{"formula": "cubic rubidium lithium mercury telluride RbLiHgTe", "sg": "F-43m", "xc": "r2SCAN", "electron effective mass [m_e]": 0.36}
{"formula": "monoclinic intermetallic Pd3PtSn4", "sg": "Pm", "xc": "HSE06", "V/N [Å³ per atom]": 19.3}
{"formula": "tetragonal K2MgGeSe4", "sg": "I-42m", "xc": "r2SCAN", "remark": "without LO-TO splitting", "ω_max(Γ) [cm-1]": 313}
{"formula": "tetragonal HfTi5C3N3", "sg": "P4mm", "xc": "r2SCAN", "V/N [Å³ per atom]": 10.2}
{"formula": "Ba2AuCu", "sg": "Amm2", "case": "on the lattice of Ca2AuCu", "xc": "LAK", "electronic DOS in a window of about ±0.2 eV centered on the Fermi energy [states/eV per atom]": 0.829, "Fermi velocity averaged over the Fermi surface [10⁵ m/s]": 3.990}
{"formula": "rhombohedral zirconium gallium nitride Zr2GaN", "sg": "R-3m", "case": "in the unit cell of Ti2GaN", "xc": "HSE06", "electronic DOS in a window of about ±0.2 eV centered on the Fermi energy [states/eV per atom]": 0.233, "Fermi velocity averaged over the Fermi surface [10⁵ m/s]": 6.084}
{"formula": "CdTiWO6", "sg": "P312", "xc": "HSE06", "lowest zone-center optical phonon frequency (negative if imaginary) [cm-1]": -111.5}
{"formula": "trigonal intermetallic ZrNiCuAl", "sg": "P-3m1", "xc": "LDA", "electronic DOS in a window of about ±0.2 eV centered on the Fermi energy [states/eV per atom]": 0.530}
{"formula": "PbSn3Se3S", "sg": "Amm2", "xc": "LAK", "remark": "doubtful: it relaxed to a cell whose proportions differ from the given one's by over 8%", "electron effective mass [m_e]": 0.22}
{"formula": "Cu3AlNi2", "sg": "P3m1", "xc": "PET-OMat-S (machine-learned potential)", "remark": "without LO-TO splitting", "ω_max(Γ) [cm-1]": 356}
{"formula": "rhombohedral intermetallic Rh5Sn", "sg": "R32", "xc": "r2SCAN", "e-ph resistivity at 300 K (I ∥ ab) [μΩ·cm]": 73.43, "c-axis electron-phonon resistivity at 300 K [μΩ·cm]": 72.51, "λe-ph": 0.621, "electron mean free path (EMFP) at 300 K [nm]": 1.730}
{"formula": "rhombohedral ordered NbSe1.75S0.25", "sg": "R3m", "xc": "LDA", "remark": "doubtful: it includes the strain energy of another functional's geometry", "ΔHf [eV per atom]": -0.93}